Simulation summary

Compound & System & Functional & Remark & Result \\
\hline
a-InGaZnO (In:Ga:Zn = 1:3:6) & Ga atom (neighbours O at 1.82, 1.83, 1.87 and 1.87 Å; nearest metal Ga at 2.95 Å; 2.91 Å from the defect) at interstitial H (charge 0; as H on metal; nearest metals Zn at 1.8 Å, Zn at 1.8 Å, Ga at 2.9 Å, Ga at 2.9 Å and Zn at 3.2 Å) & HSE06 on r2SCAN geometries & a learned potential made the glass; the structure isn't a minimum in HSE06; this form is never the stable one in HSE06 & s-orbital spin population in the atom's PAW sphere -0.001 electrons; p component of the local spin magnetization in the PAW sphere -0.002 electrons; l = 2 spin population in the atom's PAW augmentation sphere -0.001 electrons \\
low-density amorphous InGaZnO$_4$ (5.24 g/cm³) & In atom (bonded to 5 O; 3.33 Å from the defect) at interstitial H (charge -1; as a hydroxyl; nearest metals Ga at 2.4 Å, Zn at 2.8 Å, In at 2.9 Å, Ga at 3.0 Å and Ga at 3.2 Å) & r2SCAN meta-GGA & not checked against measurements; a learned potential made the glass; it may ionize in a larger cell; metals trap two of the electrons, and in HSE06 such forms are almost never as stable as charge +1; includes a lasting rearrangement of the glass; without the cell's charged background, about 0.2 eV higher per unit of positive charge; with the core hole its sign may differ & In 1s BE shift (initial state only) vs. mean In BE of the defect-free film -0.50 eV; initial-state In 1s core-level binding energy shift relative to the same atom in the defect-free structure 0.00 eV \\
gas-phase dissociative ionization e⁻ + BCl2(StBu) → BCl(StBu)⁺ + Cl + 2 e⁻ & - & r2SCAN-D4//ωB97X-D3(BJ) & not checked against measurements & thermochemical onset at 0 K 11.32 eV \\
the third transition state in the aqueous cleavage of the Si-N bond of Si(NH2)3-NHSiH3 (a cluster model of silicon nitride) by HF with HCl & 3 further explicit waters, etchant at 1 mol/L, its parts already together, associative path; at this point: 2 H transfers & ωB97M-V/SMD//B3LYP-D4 & - & Wiberg index of the scissile Si–N bond to the leaving group 0.67; IAO charge on the central Si atom 1.76 e; q$_{IAO}$(leaving N) -1.20 e \\
Si(100)-(2×1):Cl (one Cl on each dimer atom) with 3.4 Cl per nm² replaced by F & reaction Cl(surface) + 1/2 F2(g) → F(surface) + 1/2 Cl2(g), in-plane supercell area: 1.18 nm2 & RPBE//r2SCAN+rVV10 & r2SCAN+rVV10 missed its lab check on metals & ΔE$_r$ averaged over coverage from 0 to this value -2.06 eV \\
2×1-reconstructed Si$_{0.5}$Ge$_{0.5}$(100) surface, one Cl per dimer atom & etch step (*Si)SiCl3 + Cl(g) → *Si• + SiCl4(g) (Cl• breaking the last Si-Si back bond; once the site has reacted with 2 Cl2), in-plane supercell area: 1.22 nm2 & transition-state theory on r2SCAN+rVV10 & this method missed its lab check on barriers; includes the strain of a crowded layer; one random arrangement of the alloy; semilocal DFT tends to lower or remove radicals' barriers & common logarithm of the elementary-step rate constant in s⁻¹ at 25 °C, referenced to the adsorbed state 4.5; common logarithm of the elementary-step rate constant in s⁻¹ at 250 °C, referenced to the adsorbed state 7.9; common logarithm of the elementary-step rate constant in s⁻¹ at 600 °C, referenced to the adsorbed state 9.6 \\
(101) face of alpha-cristobalite SiO$_2$ carrying 4.9 hydroxyls per square nanometre as single silanols & C atom (in C11H24N3Zr; bonded to H, 2 C and Zr; one of 5 alike) of reacted ZrCp(NMe2)3 (turned into C11H24N3Zr (with H from the slab, on O)), adsorbate coverage of 0.61 per nm² & r2SCAN ΔSCF on r2SCAN+rVV10 geometries & not checked against measurements; other products may be lower & core-level C 1s binding-energy shift (relative to C bonded to H, 2 C and Zr in gaseous ZrCp(NMe2)3) 0.55 eV; initial-state part of the C 1s shift (relative to C bonded to H, 2 C and Zr in gaseous ZrCp(NMe2)3) 1.10 eV; final-state (screening) part of the C 1s shift (relative to C bonded to H, 2 C and Zr in gaseous ZrCp(NMe2)3) -0.55 eV \\
the gas-phase reaction Pb(NEtMe)2 → PbH(NEtMe) + MeN=CHMe & - & ωB97M-V//PBE0-D3(BJ) & not checked against measurements & one-step activation enthalpy at 298 K 111.3 kJ/mol; G$_{TS}$ − G$_{reactants}$ at 298 K and 1 bar, single step 111 kJ/mol; G$_{TS}$ − G$_{reactants}$ at 500 K and 1 bar, single step 110 kJ/mol; G$_{TS}$ − G$_{reactants}$ at 700 K and 1 bar, single step 109 kJ/mol \\